| crystal | case | functional | Si-Si distance in the transition state (breaking bond) [Å] | magnitude of the transition state's imaginary frequency (rigid slab) [cm-1] | net Bader charge on the adsorbate in the transition state [e] | zero-point correction to the forward barrier [eV] |
|---|---|---|---|---|---|---|
| the reaction Si3H8* → SiH3SiH2* + SiH3* on Si-terminated CoSi2(111) precovered with 3.6 CO per nm² | 1.12 nm² cell | rev-vdW-DF2 | 2.67 | 123 | 0.11 | -0.02 |
| reaction Si3H8* → SiH3SiH2* + SiH3* on Si-terminated IrSi(011) (axes b < a < c) precovered with 7.6 Si per nm² | 1.57 nm² cell | rev-vdW-DF2 | 2.49 | 170 | -0.03 | -0.04 |
| the reaction SiH3SiH2SiH2* → SiH2SiH2* + SiH3* on Ni/Si-terminated NiSi(010) (axes b < a < c) | - | rev-vdW-DF2 | 3.30 | 125 | 0.15 | -0.02 |
| SiH$_{3}$SiH$_{2}$* → SiH$_{3}$* + SiH$_{2}$* on the Si-terminated HfSi(210) surface (b < c < a) | - | rev-vdW-DF2 | 3.49 | 131 | -0.63 | -0.03 |